DFT results

single Mg adatom at a close-packed step of Pt(100) by GGA-PBEsol (remark: the same calculation in r2SCAN+rVV10 missed its lab check on barriers) → migration barrier on the upper terrace, by hopping 0.750 eV, hop barrier for an adatom attached at the step's foot, moving along the step 0.454 eV, E_hop for descent over the step (from the upper edge) 0.922 eV, saddle-point energy for hopping down the step relative to the terrace-diffusion saddle point 0.285 eV, step-down diffusion barrier via atomic exchange, relative to the upper-edge site 1.228 eV, Schwoebel barrier for exchange at the step edge (descent saddle less terrace saddle) 0.592 eV
a single In adatom at a B step (with a triangular microfacet) of Al(111) by RPBE (remark: the same calculation in r2SCAN+rVV10 missed its lab check on barriers) → migration barrier on the upper terrace, by hopping 0.034 eV, hop barrier for an adatom attached at the step's foot, moving along the step 0.210 eV, E_hop for descent over the step (from the upper edge) 0.057 eV, saddle-point energy for hopping down the step relative to the terrace-diffusion saddle point 0.037 eV, step-down diffusion barrier via atomic exchange, relative to the upper-edge site 0.204 eV, Schwoebel barrier for exchange at the step edge (descent saddle less terrace saddle) 0.184 eV
lone Ir adatom at a square-microfaceted A step on Au(111) by RPBE (remark: the same calculation in r2SCAN+rVV10 missed its lab check on barriers; the adatom is metastable, as it's lower once it enters or rearranges the surface) → migration barrier on the upper terrace, by hopping 0.240 eV, hop barrier for an adatom attached at the step's foot, moving along the step 0.821 eV, E_hop for descent over the step (from the upper edge) 0.649 eV, saddle-point energy for hopping down the step relative to the terrace-diffusion saddle point 0.277 eV, step-down diffusion barrier via atomic exchange, relative to the upper-edge site 0.007 eV, Schwoebel barrier for exchange at the step edge (descent saddle less terrace saddle) -0.365 eV
Pd/Ti(0001) (single adatom, B step, triangular microfacet) by RPBE (remark: the same calculation in r2SCAN+rVV10 missed its lab check on barriers) → migration barrier on the upper terrace, by hopping 0.139 eV, hop barrier for an adatom attached at the step's foot, moving along the step 0.117 eV, E_hop for descent over the step (from the upper edge) 1.133 eV, saddle-point energy for hopping down the step relative to the terrace-diffusion saddle point 0.944 eV, step-down diffusion barrier via atomic exchange, relative to the upper-edge site 0.453 eV, Schwoebel barrier for exchange at the step edge (descent saddle less terrace saddle) 0.264 eV
single Zr adatom at a close-packed step of V(110) by r²SCAN+rVV10 (remark: this method missed its lab check on barriers; the search for paths was incomplete; the program warned about an electronic state) → migration barrier on the upper terrace, by hopping 0.124 eV, hop barrier for an adatom attached at the step's foot, moving along the step 0.386 eV, E_hop for descent over the step (from the upper edge) 1.762 eV, saddle-point energy for hopping down the step relative to the terrace-diffusion saddle point 1.637 eV, Schwoebel barrier for exchange at the step edge (descent saddle less terrace saddle) 0.660 eV
Zn/Cu(111) (single adatom, B step, triangular microfacet) by RPBE (remark: the same calculation in r2SCAN+rVV10 missed its lab check on barriers) → migration barrier on the upper terrace, by hopping 0.042 eV, hop barrier for an adatom attached at the step's foot, moving along the step 0.240 eV, E_hop for descent over the step (from the upper edge) 0.147 eV, saddle-point energy for hopping down the step relative to the terrace-diffusion saddle point 0.091 eV, step-down diffusion barrier via atomic exchange, relative to the upper-edge site 0.220 eV, Schwoebel barrier for exchange at the step edge (descent saddle less terrace saddle) 0.164 eV
single Cr adatom at a close-packed step of Ir(100) by GGA-PBEsol (remark: the same calculation in r2SCAN+rVV10 missed its lab check on barriers) → migration barrier on the upper terrace, by hopping 0.889 eV, hop barrier for an adatom attached at the step's foot, moving along the step 0.781 eV, step-down diffusion barrier via atomic exchange, relative to the upper-edge site 1.264 eV, Schwoebel barrier for exchange at the step edge (descent saddle less terrace saddle) 0.490 eV
lone Bi adatom at a square-microfaceted A step on Os(0001) by RPBE (remark: the same calculation in r2SCAN+rVV10 missed its lab check on barriers) → migration barrier on the upper terrace, by hopping 0.149 eV, hop barrier for an adatom attached at the step's foot, moving along the step 0.529 eV, E_hop for descent over the step (from the upper edge) 0.102 eV, saddle-point energy for hopping down the step relative to the terrace-diffusion saddle point -0.115 eV
single Co adatom at a close-packed step of Ta(110) by RPBE (remark: the same calculation in r2SCAN+rVV10 missed its lab check on barriers; functionals disagree on its spin) → migration barrier on the upper terrace, by hopping 0.501 eV, hop barrier for an adatom attached at the step's foot, moving along the step 0.477 eV, E_hop for descent over the step (from the upper edge) 1.221 eV, saddle-point energy for hopping down the step relative to the terrace-diffusion saddle point 0.733 eV, step-down diffusion barrier via atomic exchange, relative to the upper-edge site 0.712 eV, Schwoebel barrier for exchange at the step edge (descent saddle less terrace saddle) 0.225 eV
a single Al adatom at a close-packed step of Nb(110) by RPBE (remark: the same calculation in r2SCAN+rVV10 missed its lab check on barriers; the slab's magnetism may be an artefact) → migration barrier on the upper terrace, by hopping 0.235 eV, hop barrier for an adatom attached at the step's foot, moving along the step 0.383 eV, E_hop for descent over the step (from the upper edge) 0.861 eV, saddle-point energy for hopping down the step relative to the terrace-diffusion saddle point 0.548 eV, step-down diffusion barrier via atomic exchange, relative to the upper-edge site 0.385 eV, Schwoebel barrier for exchange at the step edge (descent saddle less terrace saddle) 0.073 eV
lone Ti adatom at a square-microfaceted A step on Pd(111) by GGA-PBEsol (remark: the same calculation in r2SCAN+rVV10 missed its lab check on barriers; the adatom is metastable, as it's lower once it enters or rearranges the surface) → migration barrier on the upper terrace, by hopping 0.125 eV, hop barrier for an adatom attached at the step's foot, moving along the step 0.671 eV, E_hop for descent over the step (from the upper edge) 1.188 eV, saddle-point energy for hopping down the step relative to the terrace-diffusion saddle point 1.063 eV, step-down diffusion barrier via atomic exchange, relative to the upper-edge site 0.260 eV, Schwoebel barrier for exchange at the step edge (descent saddle less terrace saddle) 0.135 eV
single Mg adatom at a close-packed step of Ag(100) by RPBE (remark: the same calculation in r2SCAN+rVV10 missed its lab check on barriers) → migration barrier on the upper terrace, by hopping 0.319 eV, hop barrier for an adatom attached at the step's foot, moving along the step 0.232 eV, E_hop for descent over the step (from the upper edge) 0.414 eV, saddle-point energy for hopping down the step relative to the terrace-diffusion saddle point 0.186 eV, step-down diffusion barrier via atomic exchange, relative to the upper-edge site 0.233 eV, Schwoebel barrier for exchange at the step edge (descent saddle less terrace saddle) 0.005 eV
single Zn adatom at an A-type step on Zn(0001) by r²SCAN+rVV10 (remark: this method missed its lab check on barriers) → migration barrier on the upper terrace, by hopping 0.017 eV, hop barrier for an adatom attached at the step's foot, moving along the step 0.213 eV, E_hop for descent over the step (from the upper edge) 0.099 eV, saddle-point energy for hopping down the step relative to the terrace-diffusion saddle point 0.077 eV, step-down diffusion barrier via atomic exchange, relative to the upper-edge site 0.127 eV, Schwoebel barrier for exchange at the step edge (descent saddle less terrace saddle) 0.105 eV